First-principles data

crystal, symmetry, case, functional, result
Ti5Si3, P63/mcm, "added Sb atom, having taken the site of one Si, which it pushed off", r2SCAN, local magnetic moment on Sb 0 Bohr magnetons; relaxation volume 21.5 Å^3; d_min(Sb-Ti) 2.69 Å; d_min(Sb-Si) 3.04 Å
dititanium nitride (Ti2N), P4_2/mnm, Sb-on-N substitution, r2SCAN, local magnetic moment on Sb 0 Bohr magnetons; relaxation volume 29.2 Å^3; d_min(Sb-Ti) 2.40 Å